## Cd4Mg3ZnS2Te6 (space group Cm)
r²SCAN results
crystal density: 4.747 g/cc
mean NN distance: 2.671 Å
lattice parameter a: 30.11 Å
b-axis lattice constant: 4.431 Å
c-axis length: 7.689 Å
β (conventional cell): 104.8 degrees

## Cs2PdS2 (space group Immm), (010) surface, 11.0 Å film
LDA results
VBM depth below vacuum: 3.70 eV

## BaSc4Al5 (space group P4/mmm), Ga substituting for Al (site 3 of 3), 1 in 20
SevenNet-0 (machine-learned potential) results
ΔE_sub: -0.36 eV

## Co1 Cu1 Fe1 Ge2 (space group Pmma, no. 51)
vdW-DF3-opt1 results
electronic density of states near the Fermi level (within about 0.4 eV): 0.651 states/eV per atom